| formula | system | method | remark | ¹⁷O C_Q magnitude (mean of 8 sites) [MHz] | 8-site minimum of the magnitude of C_Q = eQV_zz/h for O-17 [MHz] | ¹⁷O NMR quadrupolar coupling magnitude abs(C_Q), highest of 8 sites [MHz] | 1σ width of the distribution of oxygen-17 quadrupolar coupling (C_Q) magnitudes over 8 sites [MHz] |
|---|---|---|---|---|---|---|---|
| reduced-density amorphous InGaZnO4 (ρ = 5.24 g cm⁻³) | hydroxyl's O at an O vacancy holding two H (charge +2) | LAK on r²SCAN geometries | such values missed their lab check; a learned potential made the glass; some sites include a lasting rearrangement of the glass | 6.28 | 3.96 | 7.45 | 1.13 |